MPB, on r2SCAN+rVV10 with the gap of HSE06 gives MgGa2Te2S2 (P-3m1) a smallest centre-to-centre separation of a waveguide pair at λ = 1310 nm of 1253 nm.
r²SCAN predicts that the Pm-Au compound Pm2Au5 (Ibam) has a hyperbolic window width ΔE of 0.00 eV, a CIE 1976 a,b chroma of 9, a L* colour parameter of 78, a CIELAB a* of 2, a colour coordinate b* of 9 and a minimum plasma energy over polarizations of 3.13 eV.
HSE predicts that Ca3PbS4 (calcium lead sulfide) (R-3m) has a calculated bandgap energy of 3.00 eV.
r²SCAN gives the (3 1 1) facet of Sc-Ru-Al compound ScRu2Al (Fm-3m) a specific surface energy of 2.08 J m-2.
r2SCAN's bands fitted to HSE06's (with spin-orbit coupling) gives LiGaO2 (lithium gallium oxide) (Pna21) a HSE06+SOC band gap of the bands used of 5.12 eV.
r²SCAN predicts that Sr6N3I2Br (P-3m1) has an ε∞ (r2SCAN) of 4.85.
r²SCAN gives ZrOTe (P4/nmm) a bulk modulus K of 43 GPa.
r²SCAN gives the (221) surface of Mn3Cu5 (Cmmm) a specific surface energy of 1.58 J m-2.